First-principles data

Ni6Zn2CN (space group P4/mmm) | r2SCAN (remark: metallic, and in good metals electrons carry most of the heat) | Pugh's ratio B/G 3.13 | P-wave velocity V_P 6.13 km/s | transverse sound velocity 2.90 km/s | mean sound speed 3.27 km/s | Debye temperature θ_D 446 K | minimum lattice contribution to the thermal conductivity 1.4 W/(m K)